Mg<sub>2</sub>CdTe<sub>3</sub> in Cc, no. 9, cadmium vacancy, in the growth that favours it most | r2SCAN+rVV10 with HSE06 band edges | energy of formation for net charge +2 with the electron chemical potential at the VBM 1.47 eV | energy of formation for net charge 0 with the electron chemical potential at the VBM 2.50 eV | energy of formation for net charge -1 with the electron chemical potential at the VBM 2.81 eV | energy of formation for net charge -2 with the electron chemical potential at the VBM 4.17 eV
tetradymite-type Bi<sub>2</sub>TeSe<sub>2</sub>, tellurium vacancy | r2SCAN+rVV10 with HSE06 band edges | ε(2+/0) − E<sub>v</sub> 0.76 eV | E<sub>c</sub> − ε(2+/0) 0.43 eV
PbNb<sub>3</sub>S<sub>6</sub>(0001) in P6<sub>3</sub>/mcm, no. 193, outermost layer a half layer of Pb, subsurface 3 S | r²SCAN | work function 3.86 eV
Rb<sub>2</sub>PdH<sub>4</sub>(100) in P4<sub>2</sub>/mnm, no. 136, outermost layer H, subsurface Rb<sub>2</sub>PdH<sub>2</sub>, from the bulk band edges | HSE | IP 5.55 eV
farringtonite Mg3(PO4)2 in P21/c, (010) surface, ending in half a plane of Mg over O, from the bulk band edges | r²SCAN | E<sub>vac</sub> − E<sub>CBM</sub> 0.87 eV
ordered MgSe<sub>0.2</sub>S<sub>0.8</sub> in I4/mmm, no. 139, substitutional nitrogen impurity at the sulfur site, site 4e at 0 0 0.3, in the growth that favours it most | r2SCAN with HSE06 band edges | midgap formation energy 1.16 eV
ordered MgSnAs<sub>1.5</sub>P<sub>0.5</sub> in C2, no. 5, magnesium vacancy, in the growth that favours it most | r2SCAN+rVV10 with HSE06 band edges | energy of formation for net charge +2 with the electron chemical potential at the VBM 1.58 eV | energy of formation for net charge +1 with the electron chemical potential at the VBM 1.83 eV | energy of formation for net charge 0 with the electron chemical potential at the VBM 2.38 eV | energy of formation for net charge -1 with the electron chemical potential at the VBM 3.19 eV | energy of formation for net charge -2 with the electron chemical potential at the VBM 3.77 eV
zinc-blende GaAs, substitutional carbon impurity at the gallium site | r2SCAN with HSE06 band edges | ZPL energy for hole capture by the 0 charge state 0.86 eV | relaxation energy E<sub>rel</sub> (hole capture, initial charge 0) 0.13 eV | mean phonon energy ħω for hole capture at q = 0 25 meV | lower bound on the electron–phonon coupling strength (Huang–Rhys S) for hole capture at defect charge 0 5.3 | classical activation energy for non-radiative capture of a hole by the defect with charge 0 1.00 eV | PL peak position for radiative hole capture by the 0 charge state 0.73 eV
ScFe<sub>2</sub>Si<sub>2</sub>(100) in Pbcm, no. 57, outermost layer Si, subsurface Fe, from the bulk band edges | r²SCAN | IP 5.14 eV
HfBe(110) in Cmcm, no. 63, outermost layer Hf, subsurface Be | r²SCAN | mean in-plane tensile surface stress 0.8 N/m
ordered Hg<sub>0.5</sub>Zn<sub>0.5</sub>Se in Pna2<sub>1</sub>, no. 33, substitutional lithium impurity at the zinc site | HSE | ε(0/1−) − E<sub>v</sub> 0.05 eV | E<sub>c</sub> − ε(0/1−) 1.02 eV
CrTiWO<sub>6</sub>(110) in P4<sub>2</sub>nm, no. 102, outermost layer O (out of 3 O), subsurface 2 O (out of 3 O) and Cr<sub>2</sub>Ti<sub>2</sub>W<sub>2</sub>O<sub>6</sub> | r2SCAN+U | surface energy per unit area 1.07 J/m2
ordered Hf<sub>0.5</sub>Zr<sub>0.5</sub>O<sub>2</sub> in P2<sub>1</sub>, no. 4, hafnium vacancy | r2SCAN with HSE06 band edges (remark: further charges may be stable) | unpaired electron number in the q = +2 state 0.00 | unpaired electron number in the q = +1 state 1 | unpaired electron number in the q = 0 state 0.00 | unpaired electron number in the q = -1 state 1 | unpaired electron number in the q = -2 state 0.00 | unpaired electron number in the q = -3 state 1
cubic pyrochlore Y<sub>2</sub>Ge<sub>2</sub>O<sub>7</sub>, oxygen interstitial | HSE | ε(1+/0) − E<sub>v</sub> 0.96 eV | E<sub>c</sub> − ε(1+/0) 4.23 eV | ε(0/1−) − E<sub>v</sub> 2.91 eV | E<sub>c</sub> − ε(0/1−) 2.27 eV | ε(1−/2−) − E<sub>v</sub> 3.58 eV | E<sub>c</sub> − ε(1−/2−) 1.61 eV
WO3 in Pbcn, (110) surface, ending in WO over 2 O, from the bulk band edges | HSE | IP 9.54 eV
c-In<sub>2</sub>O<sub>3</sub>, substitutional chlorine impurity at the oxygen site | HSE | ε(1+/0) − E<sub>v</sub> 2.57 eV | E<sub>c</sub> − ε(1+/0) 0.03 eV